Simulation summary

crystal & space group & system & method & on-site magnetic moment of the Mn point defect, component along the net moment of the supercell [Bohr magnetons] \\
\hline
cubic CoSi$_2$ & Fm$\bar{3}$m & Mn$_\text{i}$ center & DFT-PBEsol & 1.39 \\